DFT results

Hf4RhIn in P4/mmm, +2.4% biaxial strain in the (001) plane, other dimensions held by PBEsol -> frequency of the lowest Γ-point optical mode (negative values denote imaginary frequencies) 50.19 cm-1
SnCdAgNaS4 in #82 by MACE-MPA-0 (machine-learned potential) -> frequency of the lowest Γ-point optical mode (negative values denote imaginary frequencies) 44.94 cm-1
Ca3La2 in R-3m by r2SCAN -> frequency of the lowest Γ-point optical mode (negative values denote imaginary frequencies) 32.21 cm-1
AuNiZr2 in #99 by PBEsol -> frequency of the lowest Γ-point optical mode (negative values denote imaginary frequencies) 103.8 cm-1, phonon resistivity ρ_ph perpendicular to c at room temperature 18.69 μΩ-cm, ρ_c (phonon-limited, 300 K) 18.73 μΩ-cm, electron-phonon mass enhancement parameter λ 0.287, electron mean free path λ (300 K) 7.520 nm
HfZr2S6 in R-3 by PET-OMat-S+D3(BJ) (machine-learned potential) -> frequency of the lowest Γ-point optical mode (negative values denote imaginary frequencies) 57.61 cm-1
GST124 (GeSb2Te4) in #160, ε_[11-20] = +3%, uniaxial by rVV10 -> frequency of the lowest Γ-point optical mode (negative values denote imaginary frequencies) 30.25 cm-1
Mo3WTa in #107 by PBEsol -> frequency of the lowest Γ-point optical mode (negative values denote imaginary frequencies) 103.0 cm-1, phonon resistivity ρ_ph perpendicular to c at room temperature 4.362 μΩ-cm, ρ_c (phonon-limited, 300 K) 5.220 μΩ-cm, electron-phonon mass enhancement parameter λ 0.198, electron mean free path λ (300 K) 24.17 nm
ordered CdS0.25Se0.75 in #160, +2% equibiaxial strain in (0001), other strain components zero by r2SCAN -> frequency of the lowest Γ-point optical mode (negative values denote imaginary frequencies) 29.83 cm-1
SrCd3S4 in P4/mmm by r2SCAN+D3(BJ) -> frequency of the lowest Γ-point optical mode (negative values denote imaginary frequencies) 38.47 cm-1, average electronic part of the relative permittivity 7.071, isotropically averaged refractive index n(λ → ∞) 2.659
PbSnMg2S2Se2 in #8, ε_[001] = +2%, uniaxial by r2SCAN -> frequency of the lowest Γ-point optical mode (negative values denote imaginary frequencies) 40.13 cm-1, average electronic part of the relative permittivity 8.886, isotropically averaged refractive index n(λ → ∞) 2.981
NiRh3Ca2 in #166, ε_[1-100] = -1%, uniaxial by r2SCAN -> frequency of the lowest Γ-point optical mode (negative values denote imaginary frequencies) 100.3 cm-1
ZrVI6 in P-31m, at 4 GPa by rVV10 (remark: not the ground state) -> frequency of the lowest Γ-point optical mode (negative values denote imaginary frequencies) 62.93 cm-1